First-principles data

LDA predicts that rutile hafnium(IV) oxide (+1.5% biaxial strain in the (001) plane) has an E_strain of 6.838 meV per atom and an average in-plane stress (tensile positive) of 5.899 GPa. PET-OMat-S (machine-learned potential) gives Fe3GaBi in R-3m (+1.6% biaxial strain in the (0001) plane) an E_strain of 4.368 meV per atom and an average in-plane stress (tensile positive) of 2.649 GPa. PET-OMAD-S (machine-learned potential) gives orthorhombic RbAuSe in Cmcm (+3% shear strain between [001] and [010]) an E_strain of 1.068 meV per atom and a σ_shear of 0.370 GPa. PET-OMAD-S+D3(BJ) (machine-learned potential) predicts that NaLiNb2O6 in R3 (+1.6% biaxial strain in the (0001) plane) has an E_strain of 5.340 meV per atom and an average in-plane stress (tensile positive) of 4.599 GPa. PBEsol predicts that monoclinic zirconium(IV) oxide in P2₁/c (+0.75% uniaxial strain along [010]) has an E_strain of 0.499 meV per atom and a σ (uniaxial, tension positive) of 1.857 GPa. PET-OMat-S (machine-learned potential) predicts that Sn4S2SeTe in C2/m (+0.5% biaxial strain in the (100) plane) has an E_strain of 0.221 meV per atom and an average in-plane stress (tensile positive) of 0.254 GPa. PBEsol gives tetragonal ordered W₀.₇₅Mo₀.₂₅O₃ in P4 (-1% biaxial strain in the (100) plane) an E_strain of 1.572 meV per atom and an average in-plane stress (tensile positive) of -1.904 GPa. LDA predicts that 1T-nickel ditelluride in P-3m1 (-3% uniaxial strain along [0001]) (remark: doubtful) has an E_strain of 5.039 meV per atom. GFN1-xTB (tight binding) predicts that orthorhombic ordered W₀.₇₅Mo₀.₂₅Se₂ in Imm2 (-1.6% biaxial strain in the (010) plane) has an E_strain of 5.891 meV per atom and an average in-plane stress (tensile positive) of -3.200 GPa. PBE gives rhombohedral dialuminum tritelluride (Al₂Te₃) in R3 (+3% shear strain between [1-100] and [0001]) an E_strain of 0.985 meV per atom and a σ_shear of 0.322 GPa. PET-OMat-S (machine-learned potential) gives orthorhombic ordered TiGa₀.₅Al₀.₅ in Pmm2 (+3% uniaxial strain along [100], other dimensions held) an E_strain of 7.417 meV per atom and a σ (uniaxial, tension positive) of 4.749 GPa. SevenNet-0 (machine-learned potential) predicts that monoclinic ordered Ta₀.₂₅Nb₀.₇₅WMo in Cm (+3% uniaxial strain along [100], other dimensions held) has an E_strain of 11.53 meV per atom and a σ (uniaxial, tension positive) of 6.997 GPa. PBE gives monoclinic ordered NiSi₀.₂₅Ge₀.₇₅ in Pm (-1% uniaxial strain along [010]) (remark: doubtful) an E_strain of 0.259 meV per atom. PET-OMat-S (machine-learned potential) predicts that monoclinic Pt₂Al₉ in P2₁/c (+2.25% biaxial strain in the (001) plane) has an E_strain of 10.12 meV per atom and an average in-plane stress (tensile positive) of 4.181 GPa. PBE predicts that tetragonal Sr₃HfTi₂O₉ in P4/mmm (-1% biaxial strain in the (001) plane) has an E_strain of 3.126 meV per atom and an average in-plane stress (tensile positive) of -3.799 GPa. GFN1-xTB (tight binding) gives monoclinic SnGe₂ in C2/m (+3% biaxial strain in the (001) plane, other dimensions held) an E_strain of 21.97 meV per atom and an average in-plane stress (tensile positive) of 4.077 GPa. PBE+D3(BJ) gives rhombohedral ordered Ge₂.₅Si₀.₅N₄ in R-3m (+3% biaxial strain in the (0001) plane) (remark: doubtful: it includes the strain energy of another functional's geometry) an E_strain of 21.45 meV per atom. PET-OMat-S (machine-learned potential) gives trigonal BaSr₂Ti₂SnO₉ in P3m1 (+2% biaxial strain in the (11-20) plane) an E_strain of 7.796 meV per atom and an average in-plane stress (tensile positive) of 4.456 GPa. MEAM (force field) predicts that orthorhombic Fe₄Co₃Ni in Cmmm (-1.5% biaxial strain in the (001) plane, other dimensions held) has an E_strain of 8.620 meV per atom and an average in-plane stress (tensile positive) of -8.265 GPa. PBE predicts that tetragonal yttrium oxide chloride (+4.5% biaxial strain in the (110) plane, other dimensions held) has an E_strain of 28.43 meV per atom and an average in-plane stress (tensile positive) of 5.191 GPa. Tersoff (force field) gives cubic gallium mononitride (+0.75% biaxial strain in the (001) plane) an E_strain of 1.019 meV per atom and an average in-plane stress (tensile positive) of 1.906 GPa. PBE gives rhombohedral ordered Sc₀.₅In₀.₅N in R-3m (-1% biaxial strain in the (10-10) plane) an E_strain of 3.100 meV per atom and an average in-plane stress (tensile positive) of -3.917 GPa. PBE gives tetragonal ordered Mg₀.₅Zn₀.₅Te in P-4m2 (+1% biaxial strain in the (001) plane) an E_strain of 0.835 meV per atom and an average in-plane stress (tensile positive) of 0.459 GPa. PET-OMat-S (machine-learned potential) gives tetragonal Pb₃SnSe₄ in P4/mmm (+2.4% uniaxial strain along [110], other dimensions held) an E_strain of 5.083 meV per atom and a σ (uniaxial, tension positive) of 2.198 GPa. PET-MAD-S 1.6 (machine-learned potential) predicts that tetragonal ordered Ge₀.₇₅Si₀.₂₅ in P-4m2 (-3% biaxial strain in the (100) plane, other dimensions held) has an E_strain of 23.30 meV per atom and an average in-plane stress (tensile positive) of -6.024 GPa. PBE gives rhombohedral ordered Ge₀.₇Si₀.₃ in R3m (+1% biaxial strain in the (11-20) plane) an E_strain of 2.035 meV per atom and an average in-plane stress (tensile positive) of 1.574 GPa. PBE gives monoclinic MgZn₂O₃ in Cm (+2.4% uniaxial strain along [100], other dimensions held) an E_strain of 3.607 meV per atom and a σ (uniaxial, tension positive) of 4.177 GPa. r2SCAN+D3(BJ) predicts that Cd3Br4Cl2 in P-1 (-3.6% biaxial strain in the (100) plane, other dimensions held) has an E_strain of 19.70 meV per atom and an average in-plane stress (tensile positive) of -3.130 GPa. PBE gives monoclinic Cd₅HgS₃Se₃ in Cm (+3% biaxial strain in the (001) plane) an E_strain of 9.358 meV per atom and an average in-plane stress (tensile positive) of 1.726 GPa. SevenNet-l3i5 (machine-learned potential) gives rhombohedral Co₃PdSi₄ in R3 (+1.5% uniaxial strain along [0001]) an E_strain of 1.162 meV per atom and a σ (uniaxial, tension positive) of 2.111 GPa. Stillinger-Weber (force field) predicts that tetragonal ordered HgS₀.₅Te₀.₅ in P-4m2 (+1% uniaxial strain along [001]) has an E_strain of 0.295 meV per atom and a σ (uniaxial, tension positive) of 0.326 GPa. SevenNet-l3i5 (machine-learned potential) gives monoclinic HfWTi₂Si₄ in Pm (+2% biaxial strain in the (010) plane) an E_strain of 6.861 meV per atom and an average in-plane stress (tensile positive) of 3.477 GPa.